First-principles data

Calculations on C18H42B20 (P-1) with r2SCAN+rVV10 yield a nearest neighbours (C–H) of 1.09 Å, a nearest neighbours (H–B) of 1.18 Å and a nearest neighbours (C–C) of 1.21 Å. Calculations on Cr1 O8 P2 Y1 (#164) with r2SCAN+U yield a shear modulus of 59.9 GPa, a Young's modulus of 156 GPa, a Poisson ratio of 0.30, a density of 3.86 g/cm³, a hydrostatic bulk modulus of 131 GPa and a universal anisotropy index of 1.7. With r²SCAN, we obtain for Ce1 Cu1 N1 Te1 (#129) a distance to the next valence band of 0.00 eV. With r²SCAN, we obtain for La3Pd2Au4 intermetallic (#12) a field gradient Vzz (Pd) of 11.8 ×10²¹ V/m², a field gradient's asymmetry (Pd) of 0.99, a quadrupole coupling size (Pd) of 189 MHz and a highest NQR line (Pd) of 50.0 MHz.